* Ta at the (10-12)[1-210] symmetric tilt grain boundary in hcp Ru, substitutional at Ru site, 1.46 solute atoms/nm²: DFT (r2SCAN) shortest Ta-Ru distance 2.60 Å, Bader charge of the Ta solute 1.41 e, expansion normal to the boundary, relative to the clean one 0.03 Å